Computed values

Q: What does PBEsol+SOC give for rhombohedral NaCeSe2 (R-3m, no. 166)?
A: The magnetic moment is 0.2 Bohr magnetons per atom.

Task: estimate the PBEsol result for the neutral V_Cd defect in monoclinic Cd2Sn2PSb3 (C2, no. 5) (32-atom cell, from the pure elements).
Answer: E_form 1.5 eV

Q: What does r2SCAN give for Ge substituting for C (site 4 of 8) in Ta4MoSi3C8 (P3m1) (1 in 24)?
A: The mean dopant-site bond length (CN = 4) is 2.775 angstrom and the relative change in volume per atom is 1.248 %.

Q: What does LDA give for rhombohedral Mo2Ru4CuAl(11-20) (R-3m, no. 166) (10.6 Å film)?
A: The workfunction is 4.9 eV.